Simulation summary

PBEsol run on Pd₉RhFe₂ [P4/mmm] finished: density of states within about 0.4 eV of the Fermi level = 1.224 states/eV per atom, spin polarisation near the Fermi level = -16.72 %, largest spin moment on one atom = 3.320 μB
PBEsol run on α-TeVO₄ [P2₁/c], (001)-oriented surface, film thickness 6.0 Å finished: electron affinity = 4.0 eV
r2SCAN run on ordered Ta₁.₂₅Nb₀.₇₅C [Cm], neutral missing Ta atom (site 2 of 5), supercell size: 36 atoms finished: mean outward shift of the defect site's first shell of neighbours = 0.083 Å, largest shift of a host atom = 0.092 Å
r2SCAN run on RuTaK₂O₆ [Fm3̄m] (remark: not the ground state) finished: density of states within about 0.4 eV of the Fermi level = 0.180 states/eV per atom, spin polarisation near the Fermi level = 43.57 %, largest spin moment on one atom = 1.822 μB
TM run on PdYAs₂ [C2/m], neutral missing As atom (4-fold site), 32-atom cell, μi = μi(pure element) (remark: doubtful: it includes the strain energy of another functional's geometry) finished: formation energy = 2.0 eV
HSEsol run on WTl₂Cl₄Br₂ [C2/m] (remark: doubtful: the run may have ended in a false, metastable or unconverged electronic or spin state) finished: calculated band gap = 0.0 eV
r2SCAN run on Nb₂HfN [P4/nmm], (100)-oriented surface, film thickness 6.5 Å finished: mean distance to the nearest neighbour = 2.278 Å, distance between the film's outermost nuclei = 5.056 Å, shortest distance between two atoms = 1.979 Å
PBEsol+SOC run on ReTl₂Cl₆ [Fm3̄m], (111)-oriented surface, film thickness 5.6 Å (remark: not the ground state) finished: magnetic moment = 0.3 μB per atom
HSE06 run on Sn₂Au₃Pd₂ [C2/m], (100)-oriented surface, film thickness 9.2 Å finished: calculated band gap = 0.0 eV
HSE06 run on stannite-type CdCu₂GeTe₄, Tl-for-Cd substitution, 1 out of 4 finished: calculated gap between filled and empty levels = 0.000 eV
r2SCAN+rVV10 run on cobalt(II) sulfate [Pnma], neutral Co on the S site, 48-atom cell, μi = μi(pure element) (remark: not the ground state; doubtful: it includes the strain energy of another functional's geometry) finished: formation energy = 4.4 eV
DD-r2SCANH run on WK₃O₃F₃ [R3], neutral missing K atom (site 2 of 3), supercell size: 30 atoms finished: calculated widest gap near the Fermi level = 4.862 eV, calculated gap between filled and empty levels = 0.081 eV, net spin moment of the cell = 1 μB, largest spin moment on one atom = 0.318 μB; vs measured: undoped WK3O3F3 (phase not stated): band gap = 4.3 eV (single crystal, inter-band transition energy)